Simulation summary

According to r2SCAN+SOC, a (110)-oriented CuLaRuY surface in F-43m, no. 216 (film thickness 7.3 Å) (remark: doubtful: it includes the strain energy of another functional's geometry) has a surface energy of 1.1 J/m².

According to HSE06, a neutral potassium-on-cesium antisite defect in CdCs2K2P2 in R-3m, no. 166 (49 atoms per supercell, pure elements as reference) has a formation enthalpy of 0.0 eV.

According to SOGGA11, a neutral strontium monovacancy (8-fold site) in Ge2NiSr2 in C2/m, no. 12 (30-atom supercell) has a N(E) within ~0.4 eV of EF of 0.646 states/eV per atom.

According to MVS, magnesium-site aluminum in Mg2NiPd in P4/mmm, no. 123 (1 of 16 replaced) has a N(E) within ~0.4 eV of EF of 0.393 states/eV per atom.